First-principles data

LaAu2ZnGa2 in P-3m1, #164, (11-20) surface plane, film thickness 8.7 Å | BEEF-vdW (remark: doubtful: it includes the strain energy of another functional's geometry) | surface energy: 0.8 J/m2
Mg3Gd in Fm-3m, #225, (110) surface plane, film thickness 7.7 Å | PBEsol+U (remark: not the ground state) | magnetic moment: 2.0 μB/atom
Hf2WSi3C6 in P3m1, #156, neutral C vacancy (V(C)) (site 3 of 6), 36-atom supercell, elemental reference states | HSE06 (remark: doubtful: it includes the strain energy of another functional's geometry) | formation energy: 1.9 eV
GeC in P-6m2, (11-20) surface, 4.8 Å film | r2SCAN | mean distance to the nearest neighbour: 1.764 Å | distance between the film's outermost nuclei: 3.205 Å | shortest distance between two atoms: 1.335 Å
Zr3Ti3Sn2Si in P-62m, #189 | LDA (remark: doubtful: it includes the strain energy of another functional's geometry) | formation energy: -0.7 eV/atom
NbW3S2Se6 in Imm2, #44, neutral W vacancy (V(W)) (next to 6 Se), 24 atoms/cell | r2SCAN+rVV10 | mean outward shift of the defect site's first shell of neighbours: 0.017 Å | largest shift of a host atom: 0.486 Å
Fe3B2 in P4/mbm, #127, (101) surface plane, film thickness 3.8 Å | PBEsol+DMFT | calculated band gap: 0.0 eV
BaCaAg2Zn2 in P-3m1 | r2SCAN | density of states within about 0.2 eV of the Fermi level: 0.604 states/eV per atom
CoC4N2H8O4 in C2/m, neutral H interstitial, 38-atom cell | rVV10 | net spin moment of the cell: 5 μB | largest spin moment on one atom: 2.377 μB
ZrPtSi in P63mc | r2SCAN | density of states within about 0.2 eV of the Fermi level: 0.220 states/eV per atom
TaW4Mo in P-3m1, #164 | EAM (force field) | elastic constant C44: 129.5 GPa | Poisson's ratio (Hill average): 0.294 | longitudinal speed of sound in a polycrystal: 5.118 km/s | transverse speed of sound in a polycrystal: 2.767 km/s | elastic Debye temperature: 363.6 K
Sr2BiF2, (101) film, about 8 Å thick (on the ordered crystal's own axes), with H for the outermost F | r2SCAN (remark: doubtful) | density of states within about 0.2 eV of the Fermi level: 0.289 states/eV per atom